Simulation summary

Crystal	Space group	System	Theory	Remark	Result
Cu₃Na₂KSb₂	R3̄m	temperature: 300, doping: 20	r²SCAN	-	conductivity effective mass at an electron concentration of 10²⁰ cm⁻³ and 300 K 0.28 m₀; Nv*K* for electrons (n = 10²⁰ cm⁻³, T = 300 K) 6.6; maximum n-type power factor along the best axis at 300 K (τ = 10 fs) 22.4 μW/(cm K²); inertial (conductivity) effective mass at 300 K with 10²⁰ holes/cm³ 0.61 m₀; p-type Fermi surface complexity factor Nv*K* at 10²⁰ cm⁻³ and 300 K 1.9; (S²σ)_max for hole doping along the highest-PF axis (CRTA, τ = 10 fs, T = 300 K) 8.2 μW/(cm K²)
PbMgCa	P4/nmm	temperature: 300, doping: 20	PBE	-	conductivity effective mass at an electron concentration of 10²⁰ cm⁻³ and 300 K 0.63 m₀; Nv*K* for electrons (n = 10²⁰ cm⁻³, T = 300 K) 2.7; inertial (conductivity) effective mass at 300 K with 10²⁰ holes/cm³ 0.54 m₀; p-type Fermi surface complexity factor Nv*K* at 10²⁰ cm⁻³ and 300 K 1.7; dual-sign Seebeck coefficient at 300 K 4 uV/K
InTbLi₂	Fm3̄m	temperature: 300, doping: 20	PBEsol	4f levels left out	conductivity effective mass at an electron concentration of 10²⁰ cm⁻³ and 300 K 0.31 m₀; Nv*K* for electrons (n = 10²⁰ cm⁻³, T = 300 K) 8.7; inertial (conductivity) effective mass at 300 K with 10²⁰ holes/cm³ 0.42 m₀; p-type Fermi surface complexity factor Nv*K* at 10²⁰ cm⁻³ and 300 K 3.5
TiRuRhIn	R-3m	temperature: 300, doping: 20	r2SCAN with spin-orbit coupling	-	conductivity effective mass at an electron concentration of 10²⁰ cm⁻³ and 300 K 0.45 m₀; inertial (conductivity) effective mass at 300 K with 10²⁰ holes/cm³ 0.32 m₀
cubic NiP₂	Pa3̄	temperature: 300, doping: 20	r2SCAN with spin-orbit coupling	-	conductivity effective mass at an electron concentration of 10²⁰ cm⁻³ and 300 K 0.94 m₀; inertial (conductivity) effective mass at 300 K with 10²⁰ holes/cm³ 0.23 m₀; p-type PF_max (300 K, τ = 10 fs) 17.8 μW/(cm K²); (S²σ)_max for hole doping along the highest-PF axis (CRTA, τ = 10 fs, T = 300 K) 17.8 μW/(cm K²)
TbZnSbTe	P3m1	temperature: 300, doping: 20	r²SCAN	-	conductivity effective mass at an electron concentration of 10²⁰ cm⁻³ and 300 K 0.48 m₀; Nv*K* for electrons (n = 10²⁰ cm⁻³, T = 300 K) 4.7; maximum n-type power factor along the best axis at 300 K (τ = 10 fs) 20.5 μW/(cm K²); inertial (conductivity) effective mass at 300 K with 10²⁰ holes/cm³ 0.31 m₀; p-type Fermi surface complexity factor Nv*K* at 10²⁰ cm⁻³ and 300 K 1.7; (S²σ)_max for hole doping along the highest-PF axis (CRTA, τ = 10 fs, T = 300 K) 4.5 μW/(cm K²)
AuCaAs	F4̄3m	temperature: 300, doping: 20	r²SCAN	-	conductivity effective mass at an electron concentration of 10²⁰ cm⁻³ and 300 K 0.24 m₀; Nv*K* for electrons (n = 10²⁰ cm⁻³, T = 300 K) 7.8; maximum n-type power factor along the best axis at 300 K (τ = 10 fs) 16.5 μW/(cm K²); inertial (conductivity) effective mass at 300 K with 10²⁰ holes/cm³ 0.32 m₀; p-type Fermi surface complexity factor Nv*K* at 10²⁰ cm⁻³ and 300 K 1.2
Si₅H₃Cl	P3	temperature: 300, doping: 20	r²SCAN	-	conductivity effective mass at an electron concentration of 10²⁰ cm⁻³ and 300 K 0.36 m₀; Nv*K* for electrons (n = 10²⁰ cm⁻³, T = 300 K) 16.3; maximum n-type power factor along the best axis at 300 K (τ = 10 fs) 55.6 μW/(cm K²); inertial (conductivity) effective mass at 300 K with 10²⁰ holes/cm³ 0.72 m₀; p-type Fermi surface complexity factor Nv*K* at 10²⁰ cm⁻³ and 300 K 3.0; (S²σ)_max for hole doping along the highest-PF axis (CRTA, τ = 10 fs, T = 300 K) 16.1 μW/(cm K²)
TiHgO₃	C2/m	temperature: 300, doping: 20	r2SCAN with spin-orbit coupling	-	conductivity effective mass at an electron concentration of 10²⁰ cm⁻³ and 300 K 0.60 m₀; maximum n-type power factor at 300 K (τ = 10 fs) 10.5 μW/(cm K²); maximum n-type power factor along the best axis at 300 K (τ = 10 fs) 27.5 μW/(cm K²); inertial (conductivity) effective mass at 300 K with 10²⁰ holes/cm³ 3.09 m₀; p-type PF_max (300 K, τ = 10 fs) 23.9 μW/(cm K²); (S²σ)_max for hole doping along the highest-PF axis (CRTA, τ = 10 fs, T = 300 K) 35.8 μW/(cm K²)
HfOS	R3̄m	temperature: 300, doping: 20	r²SCAN	-	conductivity effective mass at an electron concentration of 10²⁰ cm⁻³ and 300 K 1.67 m₀; Nv*K* for electrons (n = 10²⁰ cm⁻³, T = 300 K) 3.7; maximum n-type power factor along the best axis at 300 K (τ = 10 fs) 25.4 μW/(cm K²); inertial (conductivity) effective mass at 300 K with 10²⁰ holes/cm³ 1.84 m₀; p-type Fermi surface complexity factor Nv*K* at 10²⁰ cm⁻³ and 300 K 1.9; (S²σ)_max for hole doping along the highest-PF axis (CRTA, τ = 10 fs, T = 300 K) 17.9 μW/(cm K²)